1. Li$_2$SrMgCl$_6$ (space group R3): r2SCAN shifted to the HSE06 gap static index of refraction (electronic only) 1.69, high-frequency dielectric constant ε$_∞$ 2.84, real part of the complex refractive index at 589 nm 1.71, long-wavelength Δn 0.006, birefringence at 589 nm 0.007, Abbe value 49